Task: estimate the r2SCAN result for an O atom (bonded to 2 In, 1 Ga and 1 Zn at 1.93 to 2.27 Å) (the higher in coupling of 2 such) in am-InGaZnO₄ (pristine structure from quench run 6) (remark: such values missed their lab check; a learned potential made the glass).
Answer: oxygen-17 quadrupolar coupling C_Q 1.91 MHz and asymmetry parameter η of the electric field gradient tensor 0.40